## a free-standing (110) film of 12 cation layers cut from monoclinic (P21/c) ZrO2, bare
PBEsol on r2SCAN+rVV10 geometries results
remark: not checked against measurements
γ$_{surf}$ (mean of both faces): 1.38 J m-2
energy difference E − E$_{m}$ (m: bulk monoclinic P21/c phase): 275.6 meV per cation
absolute value of the vacuum-level discontinuity across the film: 0.00 eV